Simulation summary

Q: What does r2SCAN give for TiTaNb2Co12 (space group R3m)?
A: The mean density of states in a window of roughly ±0.4 eV centred on EF is 0.883 states/eV per atom.

Task: estimate the PBEsol result for Ga substituting for Co (site 1 of 2) in RuCo2CuAl4 (space group P4/mmm) (1 in 8).
Answer: mean density of states in a window of roughly ±0.4 eV centred on EF 0.388 states/eV per atom

Q: What does PBEsol give for rhombohedral CuV3TiTa (space group R3m, rhombohedral)?
A: The mean density of states in a window of roughly ±0.4 eV centred on EF is 1.167 states/eV per atom and the ΔH_mix relative to Ti2V3Cu (R-3m) and Ta2V3Cu (R-3m) is 4.104 meV/atom.

Q: What does r2SCAN give for a neutral Ni monovacancy (VNi) (site 4 of 4) in orthorhombic Ni4Pt2FeMn (space group Pmm2, orthorhombic) (32-atom host supercell)?
A: The mean density of states in a window of roughly ±0.4 eV centred on EF is 0.553 states/eV per atom, the spin polarization around the Fermi energy is -37.53 %, the total spin magnetic moment of the cell is 41.88 μ_B and the max. atomic spin moment ms is 3.914 μ_B.

Q: What does SG4 give for W5MoN6 (space group P3m1)?
A: The mean density of states in a window of roughly ±0.4 eV centred on EF is 0.670 states/eV per atom.

Task: estimate the v2-sregTM result for neutral Bi on the Mo site (BiMo) in orthorhombic BiMoO4 (space group Pnc2, orthorhombic) (24-atom host supercell).
Answer: mean density of states in a window of roughly ±0.4 eV centred on EF 0.198 states/eV per atom, spin polarization around the Fermi energy 34.36 %, total spin magnetic moment of the cell 0.788 μ_B and max. atomic spin moment ms 0.284 μ_B

Task: estimate the r2SCAN result for tetragonal RuCeSi3 (space group I4mm, tetragonal).
Answer: mean density of states in a window of roughly ±0.4 eV centred on EF 1.250 states/eV per atom

Q: What does r2SCAN give for monoclinic Al7Rh2Cu2 (space group C2/m, monoclinic)?
A: The mean density of states in a window of roughly ±0.4 eV centred on EF is 0.253 states/eV per atom.